Simulation summary

[B2GP-PLYP-D3(BJ)//ωB97X-D3(BJ)] dissociation of CrO₂(OH) into CrO(OH) and O in the gas phase (remark: not checked against measurements; the double hybrid and the other functionals disagree; spin-contaminated): BDE at 0 K = 3.72 eV
[B2GP-PLYP-D3(BJ)//ωB97X-D3(BJ)] the gas-phase dissociation FeCpH → FeCp + H (remark: not checked against measurements; a ground state's spin is unsure): BDE at 0 K = 3.04 eV
[HSE06 (relaxed in HSE06)] N on O's site in amorphous In-Ga-Zn oxide (In:Ga:Zn = 1:4:1), at an O site originally bonded to Ga at 1.85 Å, Ga at 1.91 Å, Ga at 2.01 Å (remark: a learned potential made the glass; not checked against measurements, and a related check on crystals missed; the RPA puts such levels lower in energy; one site in one model): (1+/1-) thermodynamic transition level below the conduction band edge = 0.66 eV
[scalar-relativistic r2SCAN] Ca + In system (two neutral atoms in free space), lowest electronic state found: energy of the HOMO with the atoms 0.25 Å apart = -1.81 eV, energy of the HOMO with the atoms 0.3 Å apart = -3.13 eV, energy of the HOMO with the atoms 0.35 Å apart = -2.97 eV, energy of the HOMO with the atoms 0.4 Å apart = -2.71 eV, energy of the HOMO with the atoms 0.45 Å apart = -2.38 eV, energy of the HOMO with the atoms 0.5 Å apart = -3.29 eV
[RPBE ΔSCF on r2SCAN+rVV10 geometries] Mo(110)-(2×1) with 0.5 ML of O in threefold hollow sites, Si atom (in Cl2HSi; bonded to H and 2 Cl, and to O of the surface) of reacted SiHCl3 (split into Cl2HSi (on O) and Cl (on Mo)), coverage 0.89 per nm² (remark: not checked against measurements; other products may be lower): EB(Si 2p3/2) + φ(adsorbate-free surface) − EB(Si 2p3/2 of gaseous SiHCl₃, site bonded to H and 3 Cl) = -1.71 eV
[ωB97M-V//ωB97X-D3(BJ)] the gas-phase dissociative ionization e⁻ + ZrCl4(CO) → ZrCl4⁺ + CO + 2 e⁻ (remark: not checked against measurements): thermochemical reaction threshold ΔE(0 K) = 11.52 eV
[r2SCAN+rVV10] AlMe3 adsorbed on GaN(10-10), with one F on each top Ga and one H on each top N, coverage 1.01 per nm², intact (remark: at best metastable, as a reacted form is lower in r2SCAN+rVV10): shortest bond length between an Al atom of the adsorbate and an F atom of the surface = 1.96 Å, maximum adsorption-induced Al–C bond length change = 0.030 Å
[PBEsol+SOC + Landauer transport] the fcc Ir(111) / Pd3Si-terminated Fe2P-type Pd2Si(0001) junction, listed from the bottom up, matched at 16:3 surface cells, strained by up to 1.5%, each crystal's close-packed rows turned from the last one's by 21° (remark: the same calculation in r2SCAN missed its lab check on sharp joins of pure metals; an idealized interface): RA product = 2.67 fΩ m², ⟨R⟩ for electrons impinging from the bottom Ir lead = 85.9 %, average electron reflection probability on incidence from the upper Pd₂Si = 47.2 %, Landauer–Büttiker conductance per unit area = 0.2497 ×10¹⁵ S/m²
[ωB97M-V/SMD//B3LYP-D4] the second transition state in the aqueous cleavage of the Si-N bond of Si(OH)3-NHSiH3 (a cluster model of silicon nitride) by acid hydrolysis with H3O⁺, 3 further explicit waters, etchant at 1 mol/L, associative path; at this point: H transfer: Wiberg bond index of the Si–N bond to the leaving group = 0.43, partial charge on the central Si from IAO population analysis = 1.86 e, IAO charge on the leaving N = -0.93 e
[r2SCAN on HSE06 geometries] diamond cubic silicon [Fd-3m], Coᵢ, charge +1, spin 1, about Td symmetry, nucleus: Co with 10 Si at 2.42 to 2.74 Å, part of the defect and with the most spin (remark: transition-metal guests' couplings missed their lab check; the orbital term is left out, and may be large; in a test radical the isotropic part was over 25% off the all-electron value): one-third of the trace of the ⁵⁹Co hyperfine tensor = -92.0 MHz, anisotropic ⁵⁹Co hyperfine parameter b (A∥ = a + 2b) = 0.00 MHz
[r2SCAN+rVV10] a free-standing (01-12) film of 10 cation layers cut from α (corundum, R-3c) Al2O3, indexed on a 4.8 × 4.8 × 13.0 Å cell, bare (remark: not checked against measurements; the k-mesh can miss a band edge): ionisation energy (mean of both faces) = 6.59 eV, electron affinity referenced to the mean vacuum level of the two surfaces = 1.73 eV, calculated bandgap energy (counting any surface states) = 4.8 eV
[rev-vdW-DF2//r2SCAN+rVV10] initially clean Al(110) after adsorption of 13.3 I atoms per nm², reaction 1/2 I2(g) → I(surface), 0.90 nm² cell (remark: r2SCAN+rVV10 missed its lab check; a rebuilt layer, which a real surface needn't reach): mean differential reaction energy over the range from zero to this coverage = -1.19 eV, incremental reaction energy, averaged from 8.9 per nm² up to this coverage = -0.74 eV
[HISS] defect of charge +2 consisting of holes self-trapped as a peroxide in an amorphous oxide of indium, gallium and zinc in the atomic ratio 4:1:1, on atoms within a few Å of an O site at the top of the valence band, originally bonded to Ga at 1.83 Å, Zn at 1.94 Å, Zn at 2.10 Å, In at 2.17 Å (remark: a learned potential made the glass; not checked against measurements, and a related check on crystals missed; one site in one model): (2+/0) thermodynamic transition level below the conduction band edge = 1.78 eV, (2+/0) thermodynamic transition level above the valence band edge = 1.31 eV
[r2SCAN] amorphous phase of InGaZnO₄ (3 K/ps quench), O atom (bonded to 1 In and 2 Ga; 2.28 Å from the defect) at an O vacancy (charge 0; the missing O was bonded to 2 In, 1 Ga and 1 Zn; nearest metals Ga at 1.5 Å, Zn at 1.8 Å, In at 2.0 Å, In at 2.5 Å and Zn at 3.3 Å) (remark: such values missed their lab check; a learned potential made the glass): oxygen-17 quadrupolar coupling C_Q = 4.76 MHz, quadrupole asymmetry parameter η = 0.61
[r2SCAN] amorphous indium zinc oxide with an atomic In:Zn ratio of 1:3, Zn atom (bonded to 4 O; 2.31 Å from the defect) at interstitial H (charge -1; as a hydroxyl; nearest metals Zn at 2.3 Å, Zn at 2.4 Å, In at 2.7 Å, Zn at 2.7 Å and Zn at 2.8 Å) (remark: not checked against measurements; a learned potential made the glass; it may ionize in a larger cell; metals trap two of the electrons, and in HSE06 such forms are almost never as stable as charge +1; without the cell's charged background, about 0.2 eV higher per unit of positive charge; with the core hole its sign may differ): ΔEB(Zn 1s, initial state) with respect to the pristine-film Zn average = -0.11 eV, initial-state ΔBE(Zn 1s) vs. the same atom without the defect = 0.01 eV
[optB88-vdW//rev-vdW-DF2] adsorbed Mo(C₆H₆)₂ on Si-terminated Mo₃Si(110) (remark: the same calculation in rev-vdW-DF2 missed its lab check): ΔE_ads (negative for stable adsorption) = -1.10 eV, formation energy (reference species: Mo(s), CH₄(g), H₂(g)) = 13.05 eV
[r2SCAN+rVV10//rev-vdW-DF2] Al(CH₃)₃Cl(a) → Al(CH₃)₂Cl(a) + CH₃(a) at the Al-terminated Al₃Ti(110) surface (remark: the same calculation in rev-vdW-DF2 missed its lab check): activation barrier relative to the adsorbed reactant = 0.34 eV
[r2SCAN with HSE06 band edges] wurtzite BeO [P63mc], interstitial Mg (remark: the carriers may be the host's own; a lower state may be missing; the guest may have taken a host atom's site; a further charge may be stable): minimum stable charge state = 0.00 e
[rev-vdW-DF2] α-cristobalite SiO₂(101) surface with 4.9 single silanol groups per nm², band of the Si-O stretch of OH bonded to Hf and Si (mixed with the motion of the slab's own bonds; one mode per cell) at the reacting site before the step Hf-O-H* + SiH3(NiPr2) → Hf-O-SiH3* + HNiPr2 (earlier: HfCl4 binds at O-H and loses Cl as HCl, then H2O replaces the grafted group's Cl with OH, releasing HCl (three times)), 1.6 nm² cell: d_avg of the bonds involved in the stretching mode = 1.682 Å
[r2SCAN+rVV10] Ge/Ti co-doped tetragonal Hf₀.₅Zr₀.₅O₂ (P42/nmc) with 6.25% Ge and 6.25% Ti on the cation sites, stress-free, one quasi-random Hf14Zr14Ge2Ti2O64 cell (remark: the cell is held, and may deform if free): ⟨Z*⟩ of Ge = 3.96 e, ⟨Z*⟩ of Hf = 5.31 e, ⟨Z*⟩ of Zr = 5.39 e, ⟨Z*⟩ of Ti = 5.26 e, ⟨Z*⟩ of O = -2.63 e
[rev-vdW-DF2//r2SCAN+rVV10] AlN(10-10), with one OH on each top Al and one H on each top N, after replacing 4.3 OH per nm² by Cl, reaction OH(surface) + HCl(g) → Cl(surface) + H2O(g), 0.93 nm² cell (remark: not checked against measurements; the starting surface has a lower form): mean differential reaction energy over the range from zero to this coverage = -0.09 eV, incremental reaction energy, averaged from 2.2 per nm² up to this coverage = -0.03 eV
[r2SCAN on rescaled PBEsol geometries] cobalt aluminide [Pm-3m], free-standing (110) nanofilm (thickness 1.2 nm), 6 atomic layers, with 8.9 O atoms/nm² adsorbed in an ordered layer on the top face, 300 K, current along [1-10] (remark: not checked against measurements): ballistic conductance per unit width at E − EF = -0.2 eV = 5.48 G₀/nm, ballistic conductance per unit width at E − EF = -0.1 eV = 5.14 G₀/nm, ballistic conductance per unit width at E − EF = +0.1 eV = 4.22 G₀/nm, ballistic conductance per unit width at E − EF = +0.2 eV = 4.34 G₀/nm
[transition-state theory on rev-vdW-DF2//r2SCAN+rVV10] 4H-SiC(000-1) with all other sites capped by H, reaction N2(g) → N2* (addition to dangling bonds; one N atom bonds to each site) at two neighbouring top atoms (bare C and bare C), 0.98 nm² cell (remark: r2SCAN+rVV10 missed its lab check on barriers; a spin crossing wasn't calculated; its electronic state is in doubt): log10 r (r in s⁻¹ per free site), from the gas phase at 1 Torr and 1100 °C = 2.1, log10 r (r in s⁻¹ per free site), from the gas phase at 1 Torr and 1350 °C = 2.3, log10 r (r in s⁻¹ per free site), from the gas phase at 1 Torr and 1600 °C = 2.6
[B3LYP-D4/C-PCM with no outer waters] aqueous [Hf(C10H12N2O8)(H2O)2], dodecahedral, singlet, ligand bound by 2 amine N and 4 carboxyl O; ligand, in any protonation state: ethylenediaminetetraacetate: length of the shortest bond between Hf and a carboxyl O of the ligand = 2.116 Å, maximum Hf–O(carboxyl) bond distance = 2.143 Å, Hf–N(amine) distance = 2.459 Å, shortest hafnium–water bond length = 2.310 Å, longest Hf–OH2 bond length = 2.316 Å
[r2SCAN+rVV10//rev-vdW-DF2] cyclo[CH(SiI₂)CHCHCHCH] adsorbed on Si-terminated C54-TiSi₂(111) (remark: the same calculation in rev-vdW-DF2 missed its lab check): reaction energy of formation from gaseous HI, SiH₄, CH₄ and H₂ = 3.97 eV
[RPBE ΔSCF on r2SCAN+rVV10 geometries] gaseous triisobutylaluminium (Al(iBu)3), Al atom (bonded to 3 C), isolated molecule (remark: its lab check passed, but lacked some of these elements; its calibration, in a metal, may not carry over): vacuum-referenced Al 2p3/2 core-level binding energy calibrated against one experimental peak = 78.62 eV
[optB88-vdW//rev-vdW-DF2] tolbachite (copper(II) chloride) (remark: not checked against measurements; open d shells are described poorly without a U): ΔGf(200 °C) from Cu(s) and Cl₂(g, 1 bar), harmonic approximation = -0.461 eV atom⁻¹, ΔGf(300 °C) from Cu(s) and Cl₂(g, 1 bar), harmonic approximation = -0.413 eV atom⁻¹, ΔGf(400 °C) from Cu(s) and Cl₂(g, 1 bar), harmonic approximation = -0.366 eV atom⁻¹
[rev-vdW-DF2] Mo(HN(CH3)2)(NH2) adsorbed on Mo/N-terminated β-Mo2N(001): shortest Mo_ads–Mo_surf distance = 2.27 Å, closest N(ads)–Mo(surf) contact = 2.16 Å, longest intra-adsorbate Mo-N bond length = 2.24 Å, r(C–N) within the adsorbate = 1.48 Å
[ωB97X-D3(BJ)] gaseous Mo(CO)2(NH3)⁺, quartet, cation of: amminedicarbonylmolybdenum (remark: a ground state's spin is unsure): E_ZPE = 1.493 eV
[rev-vdW-DF2] CH2CHCH adsorbed on Al/Ni-terminated NiAl(110): net adsorbate charge (Bader partitioning of the electron density) = -1.40 e, ΔΦ_ads at an area of 0.94 nm² per adsorbate = -0.48 eV, wavenumber of the stiffest harmonic adsorbate mode = 3010 cm^-1
[HSE06 on r2SCAN geometries] a-InGaZnO (In:Ga:Zn = 5:1:6), Zn atom (bonded to 4 O; 3.30 Å from the defect) at an O vacancy (charge 0; the missing O was bonded to 3 In and 1 Zn; nearest metals In at 1.5 Å, Zn at 1.8 Å, In at 2.3 Å, In at 2.9 Å and Zn at 3.3 Å) (remark: such values missed their lab check; a learned potential made the glass): ⁶⁷Zn quadrupole coupling constant (C_Q) = 19.0 MHz
[HISS] Sn_Ga + H near the interface of amorphous HfO₂ on amorphous InGaZnO₄, 6.2 Å into the amorphous InGaZnO4 from interface 1 (remark: one site in one model; not checked against measurements): energy change on passivation, atoms exchanged with H₂ molecules, Fermi level at midgap of amorphous InGaZnO₄ (negative if exothermic) = -1.84 eV